{"formula": "pristine (110) facet of InP", "case": "recoil ejection of In from the surface, single trajectory, In bonded to 3 P atoms of the slab and 0.64 Å lower than the highest atom, given 6.812 eV of kinetic energy along the outward normal, 1.47 nm² supercell, T = 0 K", "xc": "r2SCAN molecular dynamics", "E⊥(In) at t = 16.02 fs [eV]": 6.22, "E⊥(In) at t = 33.39 fs [eV]": 5.07, "E⊥(In) at t = 49.52 fs [eV]": 4.01, "E⊥(In) at t = 71 fs [eV]": 3.46, "E⊥(In) at t = 93.94 fs [eV]": 3.07, "E⊥(In) at t = 114.25 fs [eV]": 2.69}